Computed values

- wurtzite gallium nitride (P6₃mc), Niᵢ, charge +2, spin 1, about C3v symmetry, nucleus: Ga with 4 N at 1.94 to 1.99 Å, 3.79 Å from the atom with the most spin, mean of 3 alike: PBEsol on HSE06 geometries (remark: the isotropic part lacks core polarization) isotropic ⁶⁹Ga hyperfine coupling a -0.06 MHz, axial ⁶⁹Ga hyperfine coupling b (A∥ = a + 2b) 1.02 MHz